[HSE06-D3(BJ)//r²SCAN+rVV10] bare β-Si3N4(0001), etch step PF3(g) → F (on 1 Si) + PF2 (on 1 N and 1 Si) (PF3 breaking its P-F bond), 1.50 nm² cell (remark: not checked against measurements; a barrierless path may exist; the path starts from an adduct; the saddle covers only a later part of the step; the surface is metastable, as it has a lower form): reaction barrier measured from the adsorbed initial state = 0.08 eV, transition-state energy minus the sum of the isolated reactant energies = -1.67 eV
[RPBE//r²SCAN+rVV10] OH-terminated SiO2(101) (α-cristobalite, single silanols, 4.9 OH nm⁻²), etch step (*O)3SiF + HF(g) + H2O(g) → (*O)2SiF2 + *OH + H2O(g) (HF breaking the Si-O back bond, with H2O as the proton's relay; biaxially strained by +2%), 1.70 nm² cell (remark: r2SCAN+rVV10 missed its lab check on barriers; a higher saddle may lie on the way; a lower path may exist): reaction barrier measured from the adsorbed initial state = 1.49 eV, transition-state energy minus the sum of the isolated reactant energies = 0.73 eV, reverse barrier from the adsorbed products = 0.59 eV